[ωB97M-V//ωB97X-D3(BJ)] gas-phase dissociation mmp⁺ (rearranged) → CH3OCH2C(CH3)2 + O⁺, parent molecule: 1-methoxy-2-methyl-2-propoxyl radical (remark: not checked against measurements; unsure, as CCSD(T) disagrees): dissociation energy at 0 K = 12.35 eV
[ωB97M-V//ωB97X-D3(BJ)] gas-phase dissociation MoCl5(AsH3)⁺ (in loosely held pieces) → MoCl5 + AsH3⁺ (remark: not checked against measurements): dissociation energy at 0 K = 2.20 eV
[ωB97M-V//ωB97X-D3(BJ)] the gas-phase dissociation RuO2I⁻ → RuOI + O⁻ (remark: not checked against measurements; unsure, as CCSD(T) disagrees; a ground state's spin is unsure): dissociation energy at 0 K = 6.79 eV
[ωB97M-V//ωB97X-D3(BJ)] the gas-phase dissociation AlCl2(OCH2CF3)⁺ → AlCl2⁺ + OCH2CF3 (remark: not checked against measurements): dissociation energy at 0 K = 2.30 eV
[ωB97M-V//ωB97X-D3(BJ)] the gas-phase dissociation Ir(thd)⁻ → Ir⁻ + thd, thd: 2,2,6,6-tetramethyl-3,5-heptanedionato (remark: not checked against measurements; a ground state's spin is unsure): dissociation energy at 0 K = 2.43 eV
[ωB97M-V//ωB97X-D3(BJ)] Cl loss from BCl₃⁺ to give BCl₂⁺ in the gas phase (remark: not checked against measurements): dissociation energy at 0 K = 0.96 eV
[ωB97M-V//ωB97X-D3(BJ)] gas-phase dissociation of the weakly bound complex CHClBr₂⁻ into CClBr₂ and H⁻ (remark: not checked against measurements): dissociation energy at 0 K = 4.46 eV
[ωB97M-V//ωB97X-D3(BJ)] the gas-phase dissociation InMe2(hfac)⁻ → InMe2⁻ + hfac, hfac: hexafluoroacetylacetonato (remark: not checked against measurements): dissociation energy at 0 K = 4.94 eV
[ωB97M-V//ωB97X-D3(BJ)] gas-phase dissociation V(O)Me2⁺ → VMe2⁺ (rearranged) + O (remark: not checked against measurements; unsure, as CCSD(T) disagrees): dissociation energy at 0 K = 4.52 eV
[ωB97M-V//ωB97X-D3(BJ)] bond cleavage in gaseous SnOI⁻ yielding SnI⁻ and a neutral O atom (remark: not checked against measurements): dissociation energy at 0 K = 5.15 eV
[ωB97M-V//ωB97X-D3(BJ)] gas-phase dissociation In(EtCp)Me⁻ (rearranged) → InMe + EtCp⁻ (remark: not checked against measurements): dissociation energy at 0 K = 1.23 eV
[ωB97M-V//ωB97X-D3(BJ)] gas-phase dissociation SnMe2(NH2)2⁺ → SnMe2(NH2) + NH2⁺ (remark: not checked against measurements): dissociation energy at 0 K = 6.25 eV
[ωB97M-V//ωB97X-D3(BJ)] the gas-phase dissociation AsOI2⁺ (rearranged) → AsOI⁺ + I (remark: not checked against measurements): dissociation energy at 0 K = 1.58 eV
[ωB97M-V//ωB97X-D3(BJ)] gas-phase dissociation TaCl4(OtBu)⁻ → TaCl3(OtBu)⁻ + Cl (remark: not checked against measurements; far from the other functionals; spin-contaminated): dissociation energy at 0 K = 4.46 eV
[ωB97M-V//ωB97X-D3(BJ)] gas-phase dissociation ZnEt(OMe)⁺ → Zn(OMe) + C2H5⁺ (remark: not checked against measurements): dissociation energy at 0 K = 2.00 eV
[ωB97M-V//ωB97X-D3(BJ)] formation of the Cl⁺ fragment ion from gaseous Zr(GeH₃)Cl₃⁺ by neutral loss of Zr(GeH₃)Cl₂ (remark: not checked against measurements): dissociation energy at 0 K = 9.22 eV
[ωB97M-V//ωB97X-D3(BJ)] F loss from MoF₃Cl⁺ to give MoF₂Cl⁺ in the gas phase (remark: not checked against measurements): dissociation energy at 0 K = 4.41 eV
[ωB97M-V//ωB97X-D3(BJ)] the gas-phase dissociation TiCl3(OPh)⁺ → TiCl3⁺ + OPh (remark: not checked against measurements): dissociation energy at 0 K = 3.67 eV
[ωB97M-V//ωB97X-D3(BJ)] formation of the F⁺ fragment ion from gaseous MoOF₂⁺ by neutral loss of MoOF (remark: not checked against measurements): dissociation energy at 0 K = 13.40 eV
[ωB97M-V//ωB97X-D3(BJ)] bond cleavage in gaseous GeHF⁻ yielding GeH⁻ and a neutral F atom (remark: not checked against measurements): dissociation energy at 0 K = 5.11 eV
[ωB97M-V//ωB97X-D3(BJ)] the gas-phase dissociation SnH(NMe2)2⁺ → SnH(NMe2) + NMe2⁺ (remark: not checked against measurements; a ground state's spin is unsure; the ion is taken intact, though it has a lower isomer): dissociation energy at 0 K = 3.47 eV
[ωB97M-V//ωB97X-D3(BJ)] SnFCl₂⁻(g) → SnCl₂(g) + F⁻(g) (remark: not checked against measurements): dissociation energy at 0 K = 3.65 eV
[ωB97M-V//ωB97X-D3(BJ)] gas-phase dissociation AcOMe⁻ (in loosely held pieces) → CH3OCO + CH3⁻, parent molecule: methyl acetate (remark: not checked against measurements; the ion is at best metastable): dissociation energy at 0 K = 3.65 eV
[ωB97M-V//ωB97X-D3(BJ)] the gas-phase dissociation GeF(dmamp)⁻ (rearranged) → GeF + dmamp⁻, dmamp: 1-dimethylamino-2-methyl-2-propoxo (remark: not checked against measurements; the ion is at best metastable; a dipole-bound anion wouldn't show in this basis): dissociation energy at 0 K = 2.62 eV